First-principles data

PbSnS2 (100) surface (space group Pmmn, no. 59), thickness t = 8.2 Å | TASK | electron affinity 2.62 eV
Zn2CdS3 (110) surface (space group Cmc2_1, no. 36), thickness t = 11.7 Å | HSE06@PBE | electron affinity 3.62 eV